amorphous Al2O3 on an amorphous InGaZn4O7 substrate, Zn atom (bonded to 3 O at 1.97 to 2.07 Å and 1 N at 2.00 Å; bonded to the added N; 3.1 Å into the amorphous InGaZn4O7 from the interface) at an O vacancy with added N (charge +4; spin moment 1 μB; 1.7 Å into the amorphous InGaZn4O7 from the interface) in a stack | PBEsol ΔSCF on HSE06 geometries (remark: atoms' shifts narrowly missed their lab check; one small model of the interface; includes a wider rearrangement of the stack; atoms move off their sites) | initial-state contribution to the Zn 2p core-level shift relative to the same atom without the defect 0.94 eV | Zn 2p chemical shift due to final-state effects, relative to the same atom in the defect-free system -0.22 eV